Computed values

trigonal VMoS3Se (P3m1, trigonal), keeping the NbMoS3Se lattice
functional: PBE+D3(BJ)
density of states within about 0.2 eV of the Fermi energy: 0.222 states/eV per atom
electron spin polarization in an energy window around EF: -45.67 %
largest local spin magnetic moment μ_spin: 0.775 μB

InSb
functional: GGA-PBEsol
bulk modulus K: 43 GPa
expt.: bulk modulus = 47.4 GPa (zincblende)